otherwise H-covered 4H-SiC(0001) with bilayer steps, reaction SiH3* + H* → SiH2* + H2(g) (elimination from an adsorbed fragment; the group's H leaves with the other site's H, and its Si atom bonds to that site) at an atom of a step's edge and the lower terrace's nearest (C-SiH3 and Si-H), 2.62 nm² cell by rev-vdW-DF2//r2SCAN+rVV10 (remark: not checked against measurements; a lower path may exist) -> activation barrier from the start of the path 2.73 eV, reverse activation energy from the adsorbed products 2.16 eV
H-terminated Si(100)-(2×1), one H per surface dimer atom, reaction SiH2I2 → SiH2I* + I* (opening one of the surface's Si-Si bonds), A = 1.18 nm² per cell by ωB97M-V//r2SCAN+rVV10 (remark: r2SCAN+rVV10 missed its lab check on barriers) -> activation barrier relative to the adsorbed state 2.08 eV, E_TS − E(separated reactants) 1.57 eV